Calculated properties

[r²SCAN+U] Tutton salt Rb2Mn(SO4)2·6H2O: effective mass of electrons at an angle of 2° to the normal of the ab plane = 0.51 mₑ, m_e* (2° from [100]) = 0.52 mₑ, electron effective mass along b = 0.53 mₑ
[r²SCAN] silver niobium oxide (Ag2Nb4O11) in R-3c, no. 167: electron eff. mass (ab plane) = 2.6 mₑ, m_e* along c = 1.2 mₑ
[r²SCAN+rVV10] Ba2NAt in R-3m: electron eff. mass (ab plane) = 0.49 mₑ, m_e* along c = 0.87 mₑ
[r²SCAN] ZnThPN in R-3m, no. 166: electron eff. mass (ab plane) = 0.76 mₑ, m_e* along c = 0.59 mₑ
[r²SCAN+rVV10] mercury iron chloride (HgFeCl14) in C2, no. 5: effective mass of electrons along the crystallographic a axis = 12 mₑ, electron effective mass along b = 13 mₑ
[r²SCAN] WSr4N4Cl2 in P21/m, no. 11: electron effective mass along b = 0.49 mₑ, electron effective mass along a direction 15° from [101] = 0.58 mₑ, m_e* along [10−1] = 0.64 mₑ
[r²SCAN] potassium actinium hafnium oxide (K2Ac2Hf3O10) in I4/mmm, no. 139: electron eff. mass (ab plane) = 0.37 mₑ
[r²SCAN] strontium ruthenium nitride (Sr3RuN3) in Cmcm, no. 63: effective mass of electrons along the crystallographic a axis = 0.61 mₑ, m_e* along c = 5.4 mₑ, electron effective mass along b = 9.1 mₑ
[r²SCAN+U] gadolinium iron americium oxide (Gd3Fe4AmO12) in Pm, no. 6: electron effective mass at 4° from the normal to the bc plane = 7.5 mₑ, electron effective mass along a direction 4° from [001] = 16 mₑ, electron effective mass along b = 49 mₑ
[r²SCAN] sodium strontium tin sulfide (Na2SrSnS4) in R3c, no. 161: electron eff. mass (ab plane) = 0.43 mₑ, m_e* along c = 0.52 mₑ
[r²SCAN+rVV10] ZrTeS2 in P21/m: m_e* (2° from [100]) = 0.072 mₑ, electron effective mass along b = 1.5 mₑ, effective mass of electrons at an angle of 2° to the normal of the ab plane = 1.7 mₑ
[r²SCAN+rVV10] Ra2CdAs2 in Cmc21: electron effective mass along b = 0.11 mₑ, m_e* along c = 0.14 mₑ, effective mass of electrons along the crystallographic a axis = 0.14 mₑ
[r²SCAN] BiCmO2Cl2 in P4mm: electron eff. mass (ab plane) = 0.32 mₑ, m_e* along c = 0.36 mₑ
[r²SCAN+U+rVV10] bismuth iron fluoride (Bi2FeF8) in C2/m, no. 12: electron effective mass along a direction 10° from [001] = 0.61 mₑ, electron effective mass along b = 0.70 mₑ, electron effective mass at 10° from the normal to the bc plane = 1.4 mₑ
[r²SCAN+rVV10] C9H12Cl2N4 in P-1: electron effective mass at 14° from the b axis = 3.6 mₑ, electron effective mass at 18° from the normal to the bc plane = 13 mₑ
[r²SCAN] potassium sodium iron hydride (K2NaFeH6) in C2/c, no. 15: m_e* (6° from [100]) = 10 mₑ, m_e* perpendicular to that axis = 6.5 mₑ
[r²SCAN] PbKB5O9 in P21/c, no. 14: effective mass of electrons at an angle of 19° to the normal of the ab plane = 1.3 mₑ, electron effective mass along b = 1.6 mₑ, m_e* (19° from [100]) = 7.7 mₑ
[r²SCAN] Li2ZnC2O6 in R-3, no. 148: electron eff. mass (ab plane) = 0.80 mₑ, m_e* along c = 0.92 mₑ
[r²SCAN] lithium niobium oxide (Li3NbO4) in C2/m, no. 12: electron effective mass along b = 0.57 mₑ, m_e* (5° from [100]) = 2.1 mₑ, effective mass of electrons at an angle of 5° to the normal of the ab plane = 25 mₑ
[r²SCAN+rVV10] cesium sodium cerium sulfide (Cs2Na2CeS4) in C2/m, no. 12: electron effective mass along b = 25 mₑ
[r²SCAN+rVV10] C8H4Br2O2 in C2/c, no. 15: electron effective mass along b = 2.2 mₑ, electron effective mass along a direction 7° from [001] = 3.6 mₑ, electron effective mass at 7° from the normal to the bc plane = 18 mₑ
[r²SCAN] Zn4RbAs2P in P4/mmm, no. 123: electron eff. mass (ab plane) = 0.16 mₑ
[r²SCAN] strontium holmium sulfide (SrHo2S4) in Pnma, no. 62: electron effective mass along b = 0.30 mₑ, m_e* along c = 0.67 mₑ, effective mass of electrons along the crystallographic a axis = 1.1 mₑ
[r²SCAN] rubidium lead oxide (Rb2PbO3) in Pnma, no. 62: effective mass of electrons along the crystallographic a axis = 0.38 mₑ, electron effective mass along b = 0.60 mₑ, m_e* along c = 0.63 mₑ
[r²SCAN+rVV10] KHg(CN)2Cl·H2O in Pnma, no. 62: effective mass of electrons along the crystallographic a axis = 0.46 mₑ, electron effective mass along b = 0.54 mₑ
[r²SCAN+U+rVV10] cesium tungsten chloride (CsWCl6) in C2/c, no. 15: effective mass of electrons along the crystallographic a axis = 2.6 mₑ, electron effective mass along b = 4.8 mₑ
[r²SCAN] BaGaH5 in P21: m_e* along c = 0.30 mₑ, electron effective mass along b = 0.92 mₑ, effective mass of electrons along the crystallographic a axis = 1.9 mₑ
[r²SCAN] NaCaAlF6·H2O in C2/c, no. 15: electron effective mass along a direction 4° from [10−1] = 0.54 mₑ, electron effective mass along a direction 11° from [101] = 0.55 mₑ, electron effective mass along b = 0.59 mₑ
[r²SCAN+rVV10] 2H-NbS2 in P63/mmc: electron eff. mass (ab plane) = 1.9 mₑ, m_e* along c = 9.3 mₑ
[r²SCAN+rVV10] Cs3Sn2I2Cl5 in I4/mmm: electron eff. mass (ab plane) = 0.25 mₑ, m_e* along c = 5.2 mₑ
[r²SCAN+rVV10] dysprosium erbium chloride (DyErCl6) in C2, no. 5: electron effective mass along b = 1.0 mₑ, electron effective mass along a direction 9° from [101] = 1.2 mₑ, electron effective mass along a direction 13° from [10−1] = 2.0 mₑ
[r²SCAN] strontium gold fluoride (SrAu2F8) in Pnnm, no. 58: m_e* along c = 2.4 mₑ, effective mass of electrons along the crystallographic a axis = 18 mₑ